Computed values

| crystal | case | theory | remark | result |
|---|---|---|---|---|
| fluorinated monoclinic HfO2(-111), with 18.3 F per nm² | one impact of a neutral 75 eV Ar atom, incident along the normal, on a line that passes 1.14 Å from F 1.0 Å above the top and 1.30 Å from Hf 0.5 Å below the top, slab at 0 K | r²SCAN+rVV10 on r²SCAN geometries | not checked against measurements; a longer run might end differently; one trajectory, not a mean | irreversible energy change: relaxed slab with the Ar and all ejecta at rest, over the untouched slab and the free projectile 3.75 eV |
| (101) face of alpha-cristobalite (SiO₂) bearing 4.9 NH₂ groups per square nanometer | Al atom (in AlCl2; bonded to 2 Cl, and to 2 N of the surface) of the adsorbed product of the step N-H* + AlCl3 → N-AlCl2* + HCl, 0.61 nm⁻² coverage | r²SCAN on r²SCAN+rVV10 geometries | one of several forms of this termination; the surface is metastable, as it has a lower form; the product may have lower forms | ground-state partial charge on Al from Bader analysis 2.41 e; Bader charge on core-ionised Al, counting the hole's positive charge 2.66 e; increase in the adsorbate's Bader electron population with the core hole (an overestimate of the charge transfer) 0.36 |